We ran transition-state theory on optB88-vdW//r²SCAN+rVV10 (no better than guessing on published processes) on the initial uptake of (1-ethyl-1,4-cyclohexadiene)(ethylbenzene)ruthenium after the inhibitor butanethiol (100 Pa; a layer with a one-molecule gap in each cell wherever it stays) on clean TiN(100) vs. amorphous Si<sub>3</sub>N<sub>4</sub> (4.3 NH<sub>2</sub>/nm², 4.3 NH/nm²) (at 10 Pa precursor) (remark: r2SCAN+rVV10 missed its lab check on sticking probabilities; first steps on ideal surfaces, not a film's selectivity; one patch of a glass that a learned potential made; the limits are for a further step that takes 1 s or no time; the slab has a lower form; this approach missed its lab check on selectivity; uptake on Si3N4 is rough; uptake on TiN(100) may be too low) and found that its lower limit of log10 of the uptake rate on TiN(100) over that on Si<sub>3</sub>N<sub>4</sub> at 150 °C is -36.7, its lower limit of log10 of the uptake rate on TiN(100) over that on Si<sub>3</sub>N<sub>4</sub> at 250 °C is -29.5, its lower limit of log10 of the uptake rate on TiN(100) over that on Si<sub>3</sub>N<sub>4</sub> at 350 °C is -24.5, its upper limit of log10 of the uptake rate on TiN(100) over that on Si<sub>3</sub>N<sub>4</sub> at 150 °C is -30.1, its upper limit of log10 of the uptake rate on TiN(100) over that on Si<sub>3</sub>N<sub>4</sub> at 250 °C is -25.6 and its upper limit of log10 of the uptake rate on TiN(100) over that on Si<sub>3</sub>N<sub>4</sub> at 350 °C is -22.4.